First-principles data

[r2SCAN+rVV10] Au₂RuTe₃ (space group C2/c), spin polarisation off: D_calc = 10.81 g/cm3, E_coh = 3.80 eV atom⁻¹, electronic density of states at the Fermi level N(EF) = 0.168 per eV per atom
[r²SCAN] Nb3O7 (space group I4/mmm): D_calc = 4.64 g/cm3, energy relative to competing phases = 15 meV/atom, E_coh = 6.77 eV atom⁻¹, electronic density of states at the Fermi level N(EF) = 0.23 per eV per atom
[r2SCAN+U] LaV₂Sb₃O₁₄ (space group R3̄m), spin polarisation off: D_calc = 5.28 g/cm3
[r²SCAN] YZn₄Ge₂ (space group R3̄m): D_calc = 5.91 g/cm3, E_coh = 2.71 eV atom⁻¹, electronic density of states at the Fermi level N(EF) = 0.231 per eV per atom
[r2SCAN+rVV10] ScInSe3 (space group P3m1): D_calc = 4.94 g/cm3, E_coh = 4.29 eV atom⁻¹
[r2SCAN+rVV10] ScC₃N₅ (space group P1): D_calc = 1.89 g/cm3, energy relative to competing phases = 51 meV/atom, E_coh = 6.21 eV atom⁻¹, electronic density of states at the Fermi level N(EF) = 0.00 per eV per atom
[r2SCAN+rVV10] K₃SbTe₄ (space group I4̄3m): D_calc = 4.14 g/cm3, E_coh = 2.76 eV atom⁻¹
[r2SCAN+rVV10] Ir₃Pt₂P₂ (space group R3̄m): D_calc = 16.53 g/cm3, energy relative to competing phases = 43 meV/atom, E_coh = 6.39 eV atom⁻¹, electronic density of states at the Fermi level N(EF) = 0.34 per eV per atom
[r2SCAN+rVV10] YBiIrO₅ (space group Pmm2): D_calc = 9.01 g/cm3, energy relative to competing phases = 54 meV/atom, E_coh = 5.58 eV atom⁻¹, electronic density of states at the Fermi level N(EF) = 0.16 per eV per atom
[r2SCAN+rVV10] CuTiTeO₅ (space group P1̄): D_calc = 5.59 g/cm3, energy relative to competing phases = 65 meV/atom, E_coh = 5.06 eV atom⁻¹
[r²SCAN] MgFe₂Ir₄Al (space group I4₁/amd): D_calc = 14.07 g/cm3, energy relative to competing phases = -4 meV/atom, E_coh = 5.88 eV atom⁻¹, electronic density of states at the Fermi level N(EF) = 0.16 per eV per atom
[r2SCAN+rVV10] AuSbTe₃ (space group C2/m), spin polarisation off: D_calc = 8.39 g/cm3, E_coh = 2.87 eV atom⁻¹, electronic density of states at the Fermi level N(EF) = 0.499 per eV per atom
[r²SCAN] Y₂CoVN₄ (space group C2/m): D_calc = 6.08 g/cm3, energy relative to competing phases = 18 meV/atom, E_coh = 5.91 eV atom⁻¹, electronic density of states at the Fermi level N(EF) = 0.09 per eV per atom
[r²SCAN] α-MnAs (space group P63/mmc): D_calc = 6.21 g/cm3, energy relative to competing phases = -66 meV/atom, E_coh = 3.50 eV atom⁻¹, electronic density of states at the Fermi level N(EF) = 0.40 per eV per atom [experiment: density = 6.17 g/cm³ (powder, 293 K)]
[r2SCAN+U] LiCu₃Mn₅O₁₂ (space group P2/m): D_calc = 4.91 g/cm3, energy relative to competing phases = 74 meV/atom
[r2SCAN+rVV10] Mn3RuGaSb5 (space group R3m): D_calc = 6.98 g/cm3, energy relative to competing phases = 138 meV/atom, E_coh = 3.54 eV atom⁻¹, electronic density of states at the Fermi level N(EF) = 0.39 per eV per atom